First-principles data

zinc-blende GaAs [F-43m], Pt on Ga's site, charge +1, no free-carrier scattering, 1e20 defects/cm³ by PBEsol (partly with r2SCAN force constants) + T-matrix and Boltzmann transport (remark: the same calculation in r2SCAN missed its lab check on dopants that give free carriers; the defect's scattering is probably a little low; rough, as its electronic state depends on the k-points; the force constants are rough; sensitive to a small gap between the defect's levels) → average phonon-defect relaxation rate 1/τ at 0.5 THz, force-constant change only 0.89 ns⁻¹, average phonon-defect relaxation rate 1/τ at 1 THz, force-constant change only 65 ns⁻¹, average phonon-defect relaxation rate 1/τ at 1.5 THz, force-constant change only 99 ns⁻¹, average phonon-defect relaxation rate 1/τ at 2 THz, force-constant change only 65 ns⁻¹, average phonon-defect relaxation rate 1/τ at 3 THz, force-constant change only 54 ns⁻¹, average phonon-defect relaxation rate 1/τ at 4 THz, force-constant change only 14 ns⁻¹
zinc-blende GaSb [F-43m], interstitial Cu, charge +1, no free-carrier scattering, 1e20 defects/cm³ by PBEsol (partly with r2SCAN force constants) + T-matrix and Boltzmann transport (remark: the same calculation in r2SCAN missed its lab check on dopants that give free carriers; the defect's scattering is probably a little low; the host's gap nearly or wholly closes in this functional) → average phonon-defect relaxation rate 1/τ at 0.5 THz, force-constant change only 0.018 ns⁻¹, average phonon-defect relaxation rate 1/τ at 1 THz, force-constant change only 1.0 ns⁻¹, average phonon-defect relaxation rate 1/τ at 1.5 THz, force-constant change only 27 ns⁻¹, average phonon-defect relaxation rate 1/τ at 2 THz, force-constant change only 30 ns⁻¹, average phonon-defect relaxation rate 1/τ at 3 THz, force-constant change only 22 ns⁻¹
c-indium(III) oxide, Pt_In, In site of S6 symmetry, charge state +2, 1 unpaired electrons, carrier scattering excluded, 1×10^20 cm^-3 defects by r2SCAN + T-matrix and Boltzmann transport (remark: this method missed its lab check on dopants that give free carriers; the defect's scattering is probably a little low; leaves out scattering by the defect's spin or reorientation; sensitive to a small gap between the defect's levels) → average phonon-defect relaxation rate 1/τ at 0.5 THz, force-constant change only 0.032 ns⁻¹, average phonon-defect relaxation rate 1/τ at 1 THz, force-constant change only 0.41 ns⁻¹, average phonon-defect relaxation rate 1/τ at 1.5 THz, force-constant change only 1.7 ns⁻¹, average phonon-defect relaxation rate 1/τ at 2 THz, force-constant change only 5.1 ns⁻¹, average phonon-defect relaxation rate 1/τ at 3 THz, force-constant change only 29 ns⁻¹, average phonon-defect relaxation rate 1/τ at 4 THz, force-constant change only 52 ns⁻¹
alpha-gallium(III) oxide, Mg_Ga, N_defect = 1e20 cm^-3, charge state +1, free-carrier scattering omitted by r2SCAN + T-matrix and Boltzmann transport (remark: this method missed its lab check on dopants that give free carriers; the defect's scattering is probably a little low) → average phonon-defect relaxation rate 1/τ at 1.5 THz, force-constant change only 2.1 ns⁻¹, average phonon-defect relaxation rate 1/τ at 2 THz, force-constant change only 7.2 ns⁻¹, average phonon-defect relaxation rate 1/τ at 3 THz, force-constant change only 55 ns⁻¹, average phonon-defect relaxation rate 1/τ at 4 THz, force-constant change only 100 ns⁻¹, average phonon-defect relaxation rate 1/τ at 6 THz, force-constant change only 98 ns⁻¹, average phonon-defect relaxation rate 1/τ at 8 THz, force-constant change only 140 ns⁻¹